DFT results

At the r2SCAN+rVV10 level, an antiparallel bilayer of SnSe2 with its upper layer shifted 5/12 of the cell's long diagonal from AbC CbA stacking (at +4% biaxial strain, sites lettered from the bottom, anions in capitals, AbC AcB is at 1/3) (remark: not checked against measurements) shows an E − E(AbC AcB) of 15.63 meV per unit cell, an interlayer spacing d (between the facing atomic planes) of 3.052 Å and a dipole potential step (upper vacuum relative to lower vacuum) of 22.8 mV.
According to HSE06-D3(BJ) on r2SCAN+rVV10 geometries, an antiparallel bilayer of HfSe2 midway between AbC AcB and AbC BaC stacking (at +4% biaxial strain, sites lettered from the bottom, anions in capitals) (remark: not checked against measurements; sensitive to the layer spacing, which this method didn't relax) has an E − E(AbC AcB) of 23.18 meV per unit cell.